Calculated properties

DFT (PBEsol) gives wurtzite BP (biaxially strained by +0.75% in the (11-20) plane) a ΔE vs. the undeformed cell of 1.482 meV per atom and a mean in-plane stress (negative in compression) of 3.343 GPa.
PET-OMAD-S (machine-learned potential) predicts that In4P2AsSb (P3m1, #156) (biaxially strained by -3% in the (0001) plane) has a ΔE vs. the undeformed cell of 17.22 meV per atom and a mean in-plane stress (negative in compression) of -3.401 GPa.
SG4 gives ordered PtS0.5Se0.5 (P-4m2, #115) (uniaxial [110] strain of -3%) a ΔE vs. the undeformed cell of 1.630 meV per atom and a tension-positive uniaxial stress of -0.846 GPa.
SCAN+rVV10 gives 1T-PtS2 (P-3m1) (-1.5% biaxial strain in the (10-10) plane) a ΔE vs. the undeformed cell of 3.988 meV per atom and a mean in-plane stress (negative in compression) of -1.666 GPa.
DFT (r2SCAN) gives AuAlS2 (P2/c, #13) (+2.25% axial strain along [001] at fixed cross-section) a ΔE vs. the undeformed cell of 3.983 meV per atom and a tension-positive uniaxial stress of 2.934 GPa.
r2SCAN+rVV10 predicts that Sc2AlN3 (C2/m, #12) (strained +2.25% in shear between [010] and [100]) has a ΔE vs. the undeformed cell of 2.377 meV per atom and a σ_shear of 3.268 GPa.
DFT (PBEsol) predicts that K3RbGe2As4 (Cm) (+2% uniaxial strain along [100], other dimensions held) has a ΔE vs. the undeformed cell of 1.381 meV per atom and a tension-positive uniaxial stress of 0.695 GPa.
BEEF-vdW gives ordered MoS0.5Te1.5 (P-3m1, #164) (biaxially strained by -3% in the (0001) plane) a ΔE vs. the undeformed cell of 23.78 meV per atom and a mean in-plane stress (negative in compression) of -5.249 GPa.
DFT (r2SCAN) gives ordered InTe0.5S0.5 (Pmn2_1, #31) (uniaxial [001] strain of +1%) a ΔE vs. the undeformed cell of 0.641 meV per atom and a tension-positive uniaxial stress of 0.691 GPa.
r2SCAN+rVV10+SOC predicts that In2Ga2PAs3 (P3m1) (+3.6% uniaxial strain along [0001], other dimensions held) has a ΔE vs. the undeformed cell of 13.61 meV per atom and a tension-positive uniaxial stress of 4.777 GPa.
PET-MAD-S 1.6 (machine-learned potential) gives Cu3AsS4 (P-43m, #215) (biaxially strained by +3% in the (111) plane) a ΔE vs. the undeformed cell of 14.93 meV per atom and a mean in-plane stress (negative in compression) of 4.136 GPa.
SG4 gives FrCdCl3 (Pm-3m) (+0.75% shear strain between [110] and [001]) a ΔE vs. the undeformed cell of 0.063 meV per atom and a σ_shear of 0.105 GPa.
DFT (r2SCAN) predicts that CdSiP2 (I-42d, #122) (biaxially strained by +1% in the (100) plane) has a ΔE vs. the undeformed cell of 1.602 meV per atom and a mean in-plane stress (negative in compression) of 1.199 GPa.
PET-OMAD-S (machine-learned potential) gives Rh3Ag2Sb (P-3m1, #164) (biaxially strained by -1.2% in the (0001) plane) a ΔE vs. the undeformed cell of 5.007 meV per atom and a mean in-plane stress (negative in compression) of -4.373 GPa.
r2SCAN+D3(BJ)+SOC predicts that K2TlTaSe4 (I-42m) (-3.6% biaxial strain in the (001) plane) has a ΔE vs. the undeformed cell of 12.94 meV per atom and a mean in-plane stress (negative in compression) of -2.003 GPa.
SG4 predicts that wurtzite ZnS (P63mc) (+2.25% shear strain between [0001] and [1-100]) has a ΔE vs. the undeformed cell of 0.832 meV per atom and a σ_shear of 0.612 GPa.